{"formula": "gas-phase reaction CH3C(O)CHO → CH3CO + HCO", "xc": "a collision-limit estimate on PBE0-D3(BJ) with Lindemann falloff", "remark": "not checked against measurements", "log10 of the upper limit to the rate constant in s⁻¹ at 300 °C in 100 Pa of N2": -8.8}